Calculated properties

Calculations on TaNb3Au (space group Cmmm, orthorhombic) with DFT (LDA) (remark: doubtful: it includes the strain energy of another functional's geometry) yield an E_mix (ref. Ta4Au and Nb4Au, both Fmmm) of -7.802 meV atom⁻¹.